compound  symmetry  case  theory  result
AgNbCl6  P312, #149  -  r²SCAN+rVV10  calculated bandgap energy 1.3 eV
CsCl-type LuIr  -  -  r2SCAN meta-GGA  density ρ 16.43 g/cm³; energy relative to competing phases -99 meV atom⁻¹; cohesive energy (E_coh) 6.74 eV atom⁻¹; D(EF) 0.31 per eV per atom
trigonal yttrium oxysulphide  -  -  r²SCAN+rVV10  volume 16 A^3/atom
KGeBr2F  P21/m  -  HSE06 hybrid DFT  calculated bandgap energy 4.3 eV
NaAlSe2  Fdd2, #43  -  r²SCAN+rVV10  static dielectric constant κ 8
Bi2PtTeSe4  P3m1, #156  compare: mixture  PBE against the same mixture  E(compound) − E(competing-phase mixture) in DFT-PBE 33 meV atom⁻¹
KSr2Cu2  P-6m2, #187  -  GGA-PBEsol  e-ph-limited resistivity at 300 K, minimised over current direction 9.04 μΩ·cm; resistivity anisotropy ρ_max/ρ_min 1.09; phonon-limited electrical resistivity at 77 K from the Ziman formula 1.85 μΩ·cm; temperature coefficient of resistivity (TCR) due to electron-phonon scattering at 300 K 0.35 % per K; Drude relaxation time at 300 K 36.7 fs; PBEsol plasma energy 3.78 eV
LiWO3  R3c, #161  -  GGA-PBEsol  magnetic moment per atom 0.0 μB/atom